{"compound": "cubic Ti3TaC4", "space_group": "Pm-3m", "method": "DFT-r2SCAN", "phonon-limited resistivity at 300 K along the best direction in r2SCAN [μΩ cm]": 14.00, "ratio of the highest to the lowest resistivity by direction in r2SCAN": 1.00, "phonon-limited resistivity at 77 K by Ziman's formula in r2SCAN [μΩ cm]": 0.90, "rise of the phonon-limited resistivity with temperature at 300 K in r2SCAN [% per K]": 0.501, "Drude lifetime of the electrons at 300 K in r2SCAN [fs]": 12.6, "plasma energy in r2SCAN [eV]": 5.27}
{"compound": "Ni2PtB", "space_group": "Cmcm", "method": "DFT-r2SCAN", "phonon-limited resistivity at 300 K along the best direction in r2SCAN [μΩ cm]": 10.60, "ratio of the highest to the lowest resistivity by direction in r2SCAN": 1.66, "phonon-limited resistivity at 77 K by Ziman's formula in r2SCAN [μΩ cm]": 1.93, "rise of the phonon-limited resistivity with temperature at 300 K in r2SCAN [% per K]": 0.381, "Drude lifetime of the electrons at 300 K in r2SCAN [fs]": 19.1, "plasma energy in r2SCAN [eV]": 4.47}
{"compound": "Zr4NbC5", "space_group": "C2/m", "method": "DFT-r2SCAN", "phonon-limited resistivity at 300 K along the best direction in r2SCAN [μΩ cm]": 20.43, "ratio of the highest to the lowest resistivity by direction in r2SCAN": 1.20, "phonon-limited resistivity at 77 K by Ziman's formula in r2SCAN [μΩ cm]": 1.74, "rise of the phonon-limited resistivity with temperature at 300 K in r2SCAN [% per K]": 0.476, "Drude lifetime of the electrons at 300 K in r2SCAN [fs]": 11.5, "plasma energy in r2SCAN [eV]": 4.35}
{"compound": "tetragonal ordered W0.5Mo0.5", "space_group": "P4/nmm", "method": "DFT-r2SCAN", "phonon-limited resistivity at 300 K along the best direction in r2SCAN [μΩ cm]": 6.13}
{"compound": "orthorhombic Er4GeTe3", "space_group": "Cmmm", "method": "DFT-r2SCAN", "phonon-limited resistivity at 300 K along the best direction in r2SCAN [μΩ cm]": 30.68}
{"compound": "orthorhombic BaAg3Al5", "space_group": "Cmcm", "method": "DFT-r2SCAN", "phonon-limited resistivity at 300 K along the best direction in r2SCAN [μΩ cm]": 21.01}
{"compound": "Hf3NbC2N2", "space_group": "R-3m", "method": "DFT-r2SCAN", "phonon-limited resistivity at 300 K along the best direction in r2SCAN [μΩ cm]": 20.08, "ratio of the highest to the lowest resistivity by direction in r2SCAN": 1.51, "phonon-limited resistivity at 77 K by Ziman's formula in r2SCAN [μΩ cm]": 2.66, "rise of the phonon-limited resistivity with temperature at 300 K in r2SCAN [% per K]": 0.424, "Drude lifetime of the electrons at 300 K in r2SCAN [fs]": 5.5, "plasma energy in r2SCAN [eV]": 6.27}
{"compound": "tetragonal ScHf2Sb", "space_group": "P42/mmc", "method": "DFT-r2SCAN", "phonon-limited resistivity at 300 K along the best direction in r2SCAN [μΩ cm]": 58.00, "ratio of the highest to the lowest resistivity by direction in r2SCAN": 1.60, "phonon-limited resistivity at 77 K by Ziman's formula in r2SCAN [μΩ cm]": 15.37, "rise of the phonon-limited resistivity with temperature at 300 K in r2SCAN [% per K]": 0.347, "Drude lifetime of the electrons at 300 K in r2SCAN [fs]": 5.1, "plasma energy in r2SCAN [eV]": 3.53}